DFT results

compound & space group & case & functional & remark & result & experimental value \\
\hline
manganese orthoborate & Pnnm, no. 58 & - & Boltzmann equation in r2SCAN & - & relative coherence contribution to the lattice thermal conductivity at 300 K (BTE, r2SCAN) 12.89 %; average relative linewidth ⟨Γ/ω⟩ at 300 K from the r2SCAN phonon Boltzmann equation 3.29 % & - \\
intermetallic Sc$_{2}$PdIn$_{8}$ & P4/mmm, no. 123 & - & DFT (r2SCAN) & - & magnetic moment 0.00 μB/atom & - \\
Al2SiTe & Pna21 & (110) surface & DFT (r2SCAN) & - & surface energy γ 0.63 J m-2 & - \\
Ho2AgO4 & Cmce & - & DFT (r2SCAN) & 4f moments left out & magnetic moment 0.00 μB/atom & - \\
Zr2TiC3 & P-3m1 & - & DFT (r2SCAN) & - & 300 K resistivity of 8-nm-wide square nanowires from r2SCAN, corrected for spin-orbit interaction where applicable 49.7 uOhm cm; r2SCAN Drude scattering time τ of electrons at 300 K, including any SOC correction 23.6 fs; electron-phonon resistivity at 77 K in the Ziman approximation 0.87 uOhm cm; plasma frequency (r2SCAN, with any SOC correction) 3.45 eV; temperature coefficient of the phonon-limited resistivity at 300 K (r2SCAN, with any spin-orbit correction) 0.508 % per K; resistivity anisotropy ρ$_{max}$/ρ$_{min}$ (r2SCAN, with any spin-orbit correction) 1.11 & - \\
SmSbO4 & P21/c & - & r2SCANh & without LO-TO splitting & ω$_{max}$(Γ) 788 cm^-1 & - \\
V$_{2}$B (vanadium boride) & I4/m, no. 87 & (101) face & DFT (r2SCAN) & - & WF 3.57 eV & - \\
CuTaO$_{3}$ (copper tantalum oxide) & C2/m, no. 12 & - & hybrid DFT (HSE06) & without LO-TO splitting & ω$_{max}$(Γ) 948 cm^-1 & - \\
alpha-gallium arsenate & - & - & hybrid DFT (HSE06) & - & calculated minimum direct band gap 5.54 eV; calculated energy gap including spin-orbit interaction 5.44 eV; D$_{calc}$ 4.03 g/cc; E$_{hull}$ (compound itself excluded from the hull) -87 meV per atom & density = 4.2 g/cm³ (hexagonal) \\
rhombohedral ErNi3Al9 & R32 & (10-14)-oriented surface, no spin & DFT (r2SCAN) & - & WF 4.04 eV & - \\
NaSn4Se8 & P-3m1 & - & r2SCAN+rVV10 & - & D$_{calc}$ 5.19 g/cc; E$_{hull}$ (compound itself excluded from the hull) 24 meV per atom; crystal binding energy relative to isolated atoms 3.36 eV per atom; density of states at the Fermi level 0.24 per eV per atom & - \\
NiWO4 & P2/c & - & HSE06, on the structure from r2SCAN, of the electrons alone, at long wavelengths & - & refractive index 2.240; birefringence 0.128 & - \\